Crystal & Space group & System & Method & Remark & Surface energy [J/m²] \\
\hline
GeSiB$_{6}$ & Imma & (010) slab & r2SCAN meta-GGA & may be polar & 1.9 \\
TmCu3I3Cl3 & P-31m, trigonal & (0001) surface & r2SCAN meta-GGA & - & 0.0 \\
Y4GaZrS4 & I4/m & (001) surface & DFT (PBEsol) & - & 0.8 \\
KSc(CO$_{3}$)$_{2}$ & I$\bar{4}$2d & (101) slab & r2SCAN meta-GGA & - & 0.4 \\
La2TiN3 & C2/c & (021) surface & r2SCAN meta-GGA & - & 1.1 \\
As$_{2}$S$_{3}$ & Ia$\bar{3}$ & (110) slab & r2SCAN+rVV10 & - & 0.3 \\
intermetallic Mg$_{2}$Zr & P$\bar{3}$m1 & (0001) slab & r2SCAN meta-GGA & - & 0.8 \\
BaZr4N6 & Cmcm & (001) surface & r2SCAN meta-GGA & - & 1.3 \\
Y$_{3}$BO$_{6}$ & Cmc2$_{1}$ & (111) slab & r2SCAN meta-GGA & - & 1.1 \\
ReSiB & I4mm & (103) surface & r2SCAN meta-GGA & - & 2.7 \\
CoSb$_{2}$ (cobalt antimonide) & P2$_{1}$2$_{1}$2 & (010) slab, NM calculation & r2SCAN meta-GGA & - & 1.0 \\
CuBeGaSe3 & Cm & (112) surface & r2SCAN meta-GGA & - & 0.5 \\